BaTiAs<sub>2</sub>O<sub>8</sub> [C2/m] was studied in vdW-DF2, where its formation energy equals -2.28 eV per atom.

Within DFT (r2SCAN), HfLi<sub>2</sub> [P6/mmm] is found to have a formation energy of 0.41 eV per atom.